DFT results

Calculations on LiInSiTeSe3 (P1) with HSE06 hybrid DFT yield a calculated band gap of 2.55 eV.

Calculations on cesium calcium zinc chloride (Cs$_{2}$CaZnCl$_{6}$) (Fm$\bar{3}$m) with r2SCAN+rVV10 yield a shear modulus of 18 GPa and a Young's modulus of 47 GPa.